We ran MS2 on Ga<sub>2</sub>AlPAs<sub>2</sub>(010) in Imm2, #44 (17.8 Å film) and found that its electron affinity is 4.3 eV. We ran HSE06 on Sr<sub>4</sub>PbS<sub>5</sub>(110) in I4/m, #87 (13.3 Å film) and found that its electron affinity is 1.2 eV.